Crystal  Space group  System  Functional  Remark  Result
β-Si3N4(0001) with 6.0 NH2 and 6.0 NH per nm²  -  B atom (in BClH3N2; bonded to N and Cl, and to N of the surface) of the adsorbed product of the step N-BCl2* + N2H4 → N-BCl(NHNH2)* + HCl (earlier: BCl3 binds at N-H and loses Cl as HCl), coverage 0.67 per nm²  HSE06 ΔSCF on r2SCAN+rVV10 geometries  its lab check passed, but had no case like this; the product may have lower forms  B 1s core-level binding energy (CLBE, from the surface's pre-adsorption vacuum level, aligned to one measured peak) 195.09 eV
wurtzite GaN  P63mc  Hg on Ga's site, charge +1, spin 1, about Cs symmetry, nucleus: Ga with 4 N at 1.93 to 1.95 Å, 1.95 Å from the atom with the most spin, mean of 3 alike  r2SCAN on HSE06 geometries  -  ⁶⁹Ga quadrupole coupling constant 12.0 MHz; spin-up minus spin-down electron count in the atom's Voronoi cell -0.004 electrons
the Pd3Si-terminated Fe2P-type Pd2Si(0001) / 7 atomic planes of Ta-terminated rock-salt TaN(111) / Pd3Si-terminated Fe2P-type Pd2Si(0001) junction  -  listed from the bottom up, matched at 1:4:1 surface cells, strained by up to 2.7%, each crystal's close-packed rows turned from the last one's by 9° then 9°, the two leads aligned  r2SCAN  an idealized interface; a layer is distorted or partly rebuilt; a lower structure may exist  layer spacing where TaN meets the upper Pd2Si slab 2.13 Å; minimum N-Si distance at the interface between the TaN and the upper Pd2Si 3.58 Å; minimum N-Pd distance at the interface between the TaN and the upper Pd2Si 3.34 Å; minimum Ta-Si distance at the interface between the TaN and the upper Pd2Si 2.74 Å; minimum Ta-Pd distance at the interface between the TaN and the upper Pd2Si 2.67 Å
ZnO(0001) (wurtzite, hydroxylated, 5.6 bridging OH/nm²)  -  Sn atom (in C3H10NOSn; bonded to O, C and N, and to 2 O of the surface) of the adsorbed product of the step O-SnMe(NMe2)2* + H2O → O-SnMe(NMe2)(OH)* + HNMe2 (earlier: SnMe(NMe2)3 binds at O-H and loses NMe2 as HNMe2), coverage 0.92 per nm²  r2SCAN ΔSCF on r2SCAN+rVV10 geometries  its lab check passed, but had no case like this; the slab has an unscreened polarization field; the slab's own field lowers the top's lines by roughly 0.2 eV against the substrate's; its calibration, in a metal, may not carry over; the product may have lower forms  Sn 3d5/2 core-level binding energy (CLBE, from the surface's pre-adsorption vacuum level, aligned to one measured peak) 489.47 eV
α-cristobalite SiO2(101) with 4.9 single silanols per nm²  -  etch step (*O)3SiF + HF(g) + H2O(g) → (*O)2SiF2 + *OH + H2O(g) (HF breaking the Si-O back bond, with H2O as the proton's relay; biaxially strained by +2%), 1.70 nm² cell  RPBE//r2SCAN+rVV10  not checked against measurements; a better way to the gas may need less  desorption energy E_des of the volatile product 0.36 eV
charge-compensated Be-doped tetragonal HfO2 (P42/nmc) with Be on 3.12% of cation sites and vacancies on 1.56% of O sites  -  clamped to the polar phase's (111) plane at -2% biaxial strain, in its own lowest orientation, one quasi-random Hf31BeO63 cell  r2SCAN+rVV10  the tetragonal cell is distorted, and is tetragonal only on average  crystal volume per cation-sublattice site 32.73 Å^3; average in-plane stress (positive = tensile, negative = compressive) -2.5 GPa
B4C  Cm  interstitial Pt, with the pure elements as reservoirs  r2SCAN with HSE06 band edges  a lower state may be missing; not checked against measurements  defect formation energy at mid-gap 6.79 eV; preferred defect charge q with the electron chemical potential at mid-gap 0.00 e
methyl-terminated OSG (SiCOH) with Me/Si ≈ 0.33 (Si30C10O55H30 cell)  -  reaction Si-O + HBr → Si-Br + H-O of one molecule with one Si-O bond, at one 1.61 Å bond picked as typical, with the attacked Si bonded to 4 O, and the leaving O to 2 Si at an angle of 138° to the bond  r2SCAN+rVV10  the glass is a bond-switching model; rough, as the saddle's unstable mode wasn't resolved  ΔZPE‡ relative to the separated gas molecule and glass host 0.13 eV
B1 MgO  -  defect pair of the Mg vacancy and a B-on-Mg substitution (V_{Mg}–B_{Mg}), charge 0, spin 1/2, about Cs symmetry, nucleus: B with 3 O at 1.39 to 1.45 Å and 2 Mg at 2.40 Å, part of the defect, 3.34 Å from the atom with the most spin  HSE06  HSE06, which gave the structure, may spread the hole too far  ¹¹B nuclear quadrupole coupling eQV_zz/h 3.46 MHz; quadrupole asymmetry parameter 0.32; spin-up minus spin-down electron count in the atom's Voronoi cell -0.001 electrons
reaction Ni(CH2CHCH2)2(g) + 3 SiH3Cl(g) → NiSi2(s) + SiCl3CH2CHCH2(g) + CH3CHCH2(g) + 4 H2(g)  -  -  CCSD(T) with measured sublimation enthalpies and rev-vdW-DF2's formation energy of the solid  -  change in enthalpy on reaction, ΔH, at 298 K -3.23 eV
the aqueous cleavage of the Si-O bond of Si(OSiH3)(OH)2-OH (a cluster model of SiO2) by H2F3⁻  -  3 further explicit waters, etchant at 1 mol/L, associative path  ωB97M-V/SMD//B3LYP-D4  this method missed its lab check  relative Gibbs energy of the pre-reactive complex (25 °C, separated reactants as zero) 6.8 kJ mol⁻¹; G(TS1) − G(separated reactants) for Si–F bond formation with H transfer at 25 °C 45.4 kJ mol⁻¹; relative free energy ΔG of the adduct IM1 at 25 °C (separated reactants taken as zero) 26.6 kJ mol⁻¹; relative Gibbs energy of the adduct INT2 (25 °C, separated reactants as zero) 16.4 kJ mol⁻¹; G(TS2) − G(separated reactants) for the Si–O bond-breaking step at 25 °C 18.2 kJ mol⁻¹; Gibbs free energy change from the separated reactants to the product complex at 25 °C -2.4 kJ mol⁻¹
baddeleyite-type HfO2  -  defect pair of a W-on-Hf substitution and an Al-on-Hf substitution (W_{Hf}–Al_{Hf}), charge 0, spin 1/2, about C1 symmetry, nucleus: W with 7 O at 1.93 to 2.20 Å, part of the defect and with the most spin  DD-PBE0 on HSE06 geometries  -  spin-up minus spin-down electron count in the atom's Voronoi cell 0.742 electrons